We ran DFT (PBEsol) on α-Ti (P63/mmc) (+5.4% shear strain between [0001] and [1-100]) (remark: doubtful: differences from other cells or methods may come from unequal k-meshes, smearings or other settings; without LO-TO splitting) and found that its top zone-centre optical mode is 197 cm^-1.

We ran HSE06@PBE on spinel tin nitride (Fd-3m) and found that its computed bandgap is 1.55 eV. Experimentally, it has a band gap of 1.55 eV (γ, spinel).

When C (carbon) (R-3m) (biaxially strained by -2% in the (0001) plane) is calculated with rev-vdW-DF2, the a-axis lattice constant is 2.416 angstrom, the lattice constant c is 20.44 angstrom, the volumetric mass density is 2.317 g cm⁻³, the nearest-neighbor distance averaged over all atoms is 1.395 angstrom, the distance from carbon to the closest atom in its first coordination shell is 1.395 angstrom and the maximum first-shell bond length around carbon is 1.395 angstrom. Experiment gives unstrained C (phase not stated) a density of 3.5 g/cm³ (293 K, higher of two allotrope values).

We ran DFT (PBE) on ZnMgSSe (P3m1) (external pressure of 1.5 GPa) and found that its computed Eg^dir is 1.976 eV.